HfO2 (space group Pca21), Ti on Hf's site, net spin 2 μB at charge +2 and 1 μB at charge +1 by HSE06 (remark: the same atoms are lower as another defect; such barriers missed their lab check, and real ones can be far lower) => classical capture barrier from the configuration-coordinate curves (hole capture at charge +1) 0.13 eV